Simulation summary

- (101̄4) GB in Ru missing one atom each at its spacious site and its tight site: PET-MAD (a learned potential) segregation energy per defect -0.78 eV, boundary energy 3.23 J/m², excess volume 0.827 Å
- a Σ5(210) grain boundary in Cu with C in hole 2 and its roomy atom taken out, in a 2-fold cell: PET-MAD (a learned potential) segregation energy per defect -0.208 eV, boundary energy 1.40 J/m², excess volume 0.856 Å
- a Σ5(210) grain boundary in Cu with Si in hole 1 and Si for its tight atom: r2SCAN (our DFT code, relaxing) segregation energy per defect -0.19 eV, boundary energy 0.577 J/m², excess volume 1.85 Å, specific resistance 0.8676 fΩ m²
- Σ19(116) Cu GB (variant 2) with V_Cu (loose site) + V_Cu (tight site): PET-MAD (a learned potential) segregation energy per defect -0.636 eV, boundary energy 1.27 J/m², excess volume 0.559 Å
- Σ5(210) Co GB with F_i at site 1: r2SCAN (our DFT code) segregation energy per defect -1.32 eV, boundary energy -0.0726 J/m²
- Σ9(221) grain boundary in Cu with substitutional S at the tight site: PET-MAD (a learned potential, grain ang: 16, relaxed ang: 12) segregation energy per defect 0.19 eV, boundary energy 1.03 J/m², excess volume 0.931 Å
- a Σ5(310) grain boundary in Cu with P in hole 1: r2SCAN (VASP, on a learned potential's structure, mesh ang: 32) segregation energy per defect -0.448 eV
- Σ = 11 (332) boundary in molybdenum containing a monovacancy at its most spacious host site: PET-MAD (a learned potential) segregation energy per defect -2.64 eV, boundary energy 1.79 J/m², excess volume 0.171 Å
- Σ13(320) Mo grain boundary with S at interstitial site 1, a vacancy at the spacious site and substitutional S at the tight site: PET-MAD (a learned potential) segregation energy per defect -2.12 eV, boundary energy 0.0331 J/m², excess volume 0.903 Å
- Σ11(113) boundary in Co with one N interstitial (site 1) per 2-fold supercell: r2SCAN (our DFT code, relaxing) segregation energy per defect -0.652 eV, boundary energy 0.0425 J/m², excess volume 0.220 Å, specific resistance 0.6628 fΩ m²
- a (11-22) grain boundary in Ru with S in hole 2: PET-MAD (a learned potential) segregation energy per defect 0.747 eV, boundary energy 1.04 J/m², excess volume 0.876 Å
- (202̄3) grain boundary in Ru with interstitial O at sites 1 and 3 and substitutional O at the loose site: DFT-r2SCAN segregation energy per defect -1.74 eV, boundary energy -1.01 J/m², excess volume 1.08 Å
- Σ5(210) grain boundary in Ir with O in hole 2 and F for its roomy atom and B for its tight atom, in a 2-fold cell: DFT-r2SCAN segregation energy per defect -1.01 eV, boundary energy 0.153 J/m², excess volume 1.42 Å, specific resistance 0.9467 fΩ m²
- a Σ11(113) grain boundary in Mo with C in hole 1 and S in hole 3 and its roomy atom taken out: PET-MAD (a learned potential) segregation energy per defect -0.803 eV, boundary energy 1.88 J/m², excess volume 1.01 Å
- Ru (101̄1) GB (2× supercell) with interstitial C (site 3) and a host vacancy (loose site): PET-MAD (a learned potential) segregation energy per defect -0.126 eV, excess volume 0.697 Å
- a Σ17(530) grain boundary in Cu with C in hole 2 and O for its tight atom: PET-MAD (a learned potential) segregation energy per defect -0.803 eV, boundary energy 0.215 J/m², excess volume 0.512 Å
- Σ11(113) boundary of iridium with C solute in interstice 1: DFT-r2SCAN segregation energy per defect -0.527 eV, boundary energy -0.0905 J/m², excess volume 0.568 Å, specific resistance 0.5406 fΩ m²
- Σ11(113) boundary of molybdenum with B solute in interstice 1: r2SCAN (VASP, on a learned potential's structure, coarse mesh) segregation energy per defect -3.54 eV, boundary energy 0.408 J/m²
- Σ5(210) grain boundary in Rh with S at interstitial site 1 and substitutional Si at the tight site: r2SCAN (our DFT code, on a learned potential's structure, coarse mesh) segregation energy per defect -1.17 eV, boundary energy -0.856 J/m²
- a Σ19(116) grain boundary in Rh with H in hole 1 and S in hole 3 and H for its roomy atom and P for its tight atom: PET-MAD (a learned potential, grain ang: 16, relaxed ang: 12) segregation energy per defect -0.661 eV, boundary energy 0.316 J/m², excess volume 0.954 Å
- Mo Σ19(116) GB with C_i at site 1: PET-MAD (a learned potential) segregation energy per defect -2.17 eV, boundary energy 0.736 J/m², excess volume 0.283 Å
- Mo Σ3(112) GB with O (site 1) and S (site 2) interstitials in a 3× supercell: PET-MAD (a learned potential) segregation energy per defect -0.658 eV, boundary energy 0.00853 J/m², excess volume 0.555 Å
- Ru (101̄1) grain boundary with C at interstitial site 1 and substitutional S at the loose site in a 2-fold supercell: PET-MAD (a learned potential) segregation energy per defect -0.213 eV, excess volume 0.821 Å
- Σ11(113) grain boundary in rhodium with boron replacing the host atom at the small-volume site: PET-MAD (a learned potential, grain ang: 18, relaxed ang: 12) segregation energy per defect -0.398 eV, boundary energy -0.106 J/m², excess volume 0.671 Å
- Rh Σ5(210) GB with two Si interstitials (sites 1 and 2): PET-MAD (a learned potential) segregation energy per defect -0.915 eV, boundary energy -0.442 J/m², excess volume 1.61 Å
- Σ11(113) boundary of rhodium with P solute in interstice 1: PET-MAD (a learned potential, grain ang: 18, relaxed ang: 12) segregation energy per defect -1.09 eV, boundary energy -1.02 J/m², excess volume 1.02 Å
- a Σ11(113) grain boundary in Rh with H in hole 1: LDA (Quantum ESPRESSO, on a learned potential's structure) segregation energy per defect -0.205 eV
- a Σ5(310) grain boundary in Mo with C in hole 3 and C for its roomy atom and O for its tight atom: PET-MAD (a learned potential) segregation energy per defect -0.954 eV, excess volume 1.67 Å
- Ir Σ9(221) grain boundary with a vacancy at the loose site: DFT-r2SCAN segregation energy per defect -1.23 eV, boundary energy 1.46 J/m², excess volume 0.412 Å, specific resistance 0.6888 fΩ m²
- Σ17(530) grain boundary in W with B in hole 1, in a 2-fold cell: PET-MAD (a learned potential) segregation energy per defect -3.36 eV, boundary energy 1.54 J/m², excess volume 0.331 Å
- Σ3 twist (110) grain boundary in Mo with O in hole 1 and O in hole 2 and O for its roomy atom: PET-MAD (a learned potential) segregation energy per defect -2.37 eV, excess volume 1.10 Å